4H-SiC (P63mc), B on Si's site next to Sc on Si's site, in its lowest form at each charge by DD-r²SCAN (remark: its two charges lie on unlike sites or axes; not checked against measurements) -> transition level above valence band (0/-1) 0.81 eV, pressure coefficient of the transition level's height above the valence band (0/-1) 17 meV/GPa, pressure coefficient of the transition level's depth below the conduction band (0/-1) -14 meV/GPa
zinc-blende GaAs (F-43m), Ru on Ga's site, in its lowest form at each charge by DFT (r2SCAN) (remark: the spin is unsure) -> transition level above valence band (0/-1) 0.94 eV, pressure coefficient of the transition level's height above the valence band (0/-1) 10 meV/GPa, pressure coefficient of the transition level's depth below the conduction band (0/-1) 100 meV/GPa
alpha-Al2O3 (R-3c), Ag on Al's site, net spin 0 μB at charge +2 and 1 μB at charge +1 by DD-r²SCAN -> transition level above valence band (+2/+1) 1.47 eV, transition level below conduction band (+2/+1) 8.68 eV
WO3 (P2_1/c), tungsten-site platinum by DD-RSH-CAM (remark: spin-orbit coupling matters here, and is left out; less sure for a partly filled d or f shell; a charge may not be stable) -> transition level above valence band (0/-1) 1.87 eV, transition level below conduction band (0/-1) 1.99 eV
O on B's site beside O on N's site in free-standing monolayer h-BN by r²SCAN+rVV10 with spin–orbit coupling (remark: the same atoms are lower as another defect; such values missed their lab check) -> transition level above valence band (+1/0) -0.41 eV, transition level relative to the vacuum level (+1/0) -6.45 eV, transition level above valence band (0/-1) 4.10 eV, transition level relative to the vacuum level (0/-1) -1.94 eV
GaN, pair made of gallium-site scandium and a fluorine interstitial, net spin 0 μB at charge +1 and 1 μB at charge 0 by DFT (r2SCAN) (remark: the same atoms are lower as another defect; one charge is never the lowest (negative U); one charge would lose its carrier to a band; this method missed its lab check) -> transition level above valence band (+1/0) -0.08 eV, transition level below conduction band (+1/0) 2.44 eV
ordered Hf0.5Zr0.5O2 (Pc), oxygen-site nitrogen, on the O site with 2 Hf + 2 Zr neighbours at a mean 2.19 Å, net spin 1 μB at charge +4 and 0 μB at charge +3 by DD-r²SCAN (remark: it has rearranged away from the named sites; one charge is never the lowest (negative U)) -> transition level above valence band (+4/+3) 1.48 eV, transition level below conduction band (+4/+3) 4.85 eV
trigonal LiNbO3, oxygen-site selenium by DD-RSH-CAM (remark: a less sure level) -> transition level above valence band (+4/+2) 3.24 eV, transition level below conduction band (+4/+2) 2.95 eV, transition level above valence band (+2/0) 3.72 eV, transition level below conduction band (+2/0) 2.48 eV
wurtzite BeO, pair made of beryllium-site boron and beryllium-site lithium, in its lowest form at each charge by HSEsol (remark: the pair may not be bound; its two charges lie on unlike sites or axes; not checked against measurements) -> transition level above valence band (0/-2) 8.08 eV, pressure coefficient of the transition level's height above the valence band (0/-2) 28 meV/GPa, pressure coefficient of the transition level's depth below the conduction band (0/-2) 21 meV/GPa
cubic diamond (C), substitutional technetium, net spin 2 μB at charge +1 and 1 μB at charge 0 by HISS (remark: this method missed its lab check) -> transition level above valence band (+1/0) 1.55 eV, transition level below conduction band (+1/0) 4.46 eV
zinc-blende ZnS, pair made of zinc-site silver and zinc-site sodium, in its lowest form at each charge by DD-r²SCAN (remark: not checked against measurements) -> transition level above valence band (0/-1) 0.88 eV, pressure coefficient of the transition level's height above the valence band (0/-1) -15 meV/GPa, pressure coefficient of the transition level's depth below the conduction band (0/-1) 76 meV/GPa
monoclinic Ga2O3, pair made of gallium-site magnesium and a gallium vacancy defect, on the Ga site with 4 O neighbours at a mean 1.84 Å and the Ga site with 6 O neighbours at a mean 2.00 Å, net spin 2 μB at charge -2 and 1 μB at charge -3, in a metastable form at charge -3 by HISS (remark: the pair isn't bound at some charges; its two charges lie on unlike sites; this method missed its lab check) -> transition level above valence band (-2/-3) 3.31 eV, transition level below conduction band (-2/-3) 2.08 eV
2H-MoTe2 (P63/mmc), Be on Mo's site by hybrid DFT (HSE06) (remark: not converged with the cell's size) -> transition level above valence band (0/-1) 0.49 eV, transition level below conduction band (0/-1) 0.72 eV
ordered Ga0.5Al0.5Sb (P-4m2), aluminum-site rhenium, an ordered alloy by r²SCAN+rVV10 with HSE06 band edges (remark: spin-orbit coupling matters here, and is left out; less sure for a partly filled d or f shell) -> transition level above valence band (+1/0) 0.21 eV, transition level below conduction band (+1/0) 0.88 eV
Si2CN4 (Aea2), boron interstitial by r²SCAN with HSE06 band edges (remark: a lower state may be missing; a charge may not be stable; the host's gap may be too narrow) -> transition level above valence band (+1/0) 3.25 eV, transition level below conduction band (+1/0) 2.52 eV, transition level above valence band (0/-1) 3.35 eV, transition level below conduction band (0/-1) 2.43 eV
zinc-blende GaSb (F-43m), Si on Sb's site next to a vacancy of Sb, in its lowest form at each charge by DFT (r2SCAN) (remark: one charge would lose its carrier to a band; not checked against measurements) -> transition level above valence band (+2/0) -0.17 eV, pressure coefficient of the transition level's height above the valence band (+2/0) -133 meV/GPa, pressure coefficient of the transition level's depth below the conduction band (+2/0) 274 meV/GPa